| compound | space group | system | functional | remark | result |
|---|---|---|---|---|---|
| Ca2Ni2Ge | - | (100)-oriented slab, ~9 Å thick, indexed on the ordered crystal's axes, outermost Ca replaced by Sr | HSE03 | doubtful | density of states within about 0.2 eV of the Fermi level 0.512 states/eV per atom |
| NiAg2Cu4 | No. 160 | (11-20)-oriented surface, 6.6 Å thick layer | WC | - | density of states within about 0.2 eV of the Fermi level 0.501 states/eV per atom; spin polarisation near the Fermi level -28.28 %; largest spin moment on one atom 0.505 μB |
| SrMgZn | - | (001)-oriented slab, around 8 Å in thickness, indices relative to the ordered structure's axes | LDA+U+SOC | - | density of states within about 0.2 eV of the Fermi level 0.753 states/eV per atom |
| La2Pd2Sn | - | (100)-oriented slab, around 12 Å in thickness, indices relative to the ordered structure's axes | DFT-PBEsol | - | density of states within about 0.2 eV of the Fermi level 0.557 states/eV per atom |
| AgIn3 | P-6m2 | - | AM05 | - | density of states within about 0.2 eV of the Fermi level 0.431 states/eV per atom; mean Fermi velocity 10.53 10⁵ m/s |
| NbIr4Al5 | No. 123 | - | MS-B86bl | - | density of states within about 0.2 eV of the Fermi level 0.241 states/eV per atom |
| SrPdSb | No. 109 | (100)-oriented surface, 6.7 Å thick layer | DFT-r2SCAN | doubtful | density of states within about 0.2 eV of the Fermi level 0.695 states/eV per atom |
| RuPtNi2 | No. 123 | (110)-oriented surface, 11.2 Å thick layer | DFT (LDA) | - | density of states within about 0.2 eV of the Fermi level 1.370 states/eV per atom |
| SrGa5 | No. 191 | (11-20)-oriented surface, 11.4 Å thick layer | DFT-r2SCAN | doubtful | density of states within about 0.2 eV of the Fermi level 0.448 states/eV per atom |
| Zr2ZnIn | No. 123 | (110)-oriented surface, 4.3 Å thick layer | r2SCAN+D3(BJ) | - | density of states within about 0.2 eV of the Fermi level 1.603 states/eV per atom |
| NaCl-type NpN | - | (001)-oriented surface, 14.4 Å thick layer | DFT (LDA) | - | density of states within about 0.2 eV of the Fermi level 2.413 states/eV per atom; spin polarisation near the Fermi level 78.12 % |
| Zr3Ti3SiAs2 | No. 189 | (10-10)-oriented surface, 6.0 Å thick layer | TASK | - | density of states within about 0.2 eV of the Fermi level 0.884 states/eV per atom |
| Mg3Ir2Ag | - | (110)-oriented slab, ~11 Å thick, indexed on the ordered crystal's axes, outermost Ag replaced by Cu | HISS | - | density of states within about 0.2 eV of the Fermi level 0.243 states/eV per atom |
| BaSrGe3 | Cmcm | (001) surface, 4.2 Å film | DFT-r2SCAN | - | density of states within about 0.2 eV of the Fermi level 0.575 states/eV per atom |
| AuZn5 | No. 189 | - | DFT-r2SCAN | - | density of states within about 0.2 eV of the Fermi level 0.154 states/eV per atom |
| MgHf4In5 | No. 123 | (101)-oriented surface, 9.2 Å thick layer | DFT-r2SCAN | - | density of states within about 0.2 eV of the Fermi level 0.684 states/eV per atom |
| Ta3V2C5 | No. 139 | (110)-oriented surface, 6.5 Å thick layer | DFT-PBEsol | - | density of states within about 0.2 eV of the Fermi level 0.606 states/eV per atom |
| Sc2RuZn2 | No. 139 | - | BEEF-vdW | doubtful | density of states within about 0.2 eV of the Fermi level 0.329 states/eV per atom |
| Ti4Mo | No. 87 | (100)-oriented surface, 3.6 Å thick layer | MS1 | - | density of states within about 0.2 eV of the Fermi level 1.958 states/eV per atom |
| BaMnFeP2 | - | (100) film, about 8 Å thick | DFT-PBEsol | - | density of states within about 0.2 eV of the Fermi level 0.725 states/eV per atom; spin polarisation near the Fermi level -47.65 %; largest spin moment on one atom 2.585 μB |
| ordered AlAs0.5Sb0.5 | No. 38 | (110)-oriented surface, 7.7 Å thick layer | TASK | - | density of states within about 0.2 eV of the Fermi level 0.112 states/eV per atom |
| Ir2CoPt | No. 160 | - | DFT-r2SCAN | - | density of states within about 0.2 eV of the Fermi level 1.104 states/eV per atom; mean Fermi velocity 4.090 10⁵ m/s; spin polarisation near the Fermi level -14.98 %; largest spin moment on one atom 2.040 μB |
| Sc4Ir3Ag | No. 166 | (11-20)-oriented surface, 4.6 Å thick layer | DFT-r2SCAN | doubtful | density of states within about 0.2 eV of the Fermi level 0.571 states/eV per atom |
| IrPt2 | - | (10-10)-oriented slab, ≈12-Å-thick layer, film plane {211} in the underlying cubic frame, outermost Pt exchanged for Pd | DFT-PBEsol | - | density of states within about 0.2 eV of the Fermi level 1.551 states/eV per atom |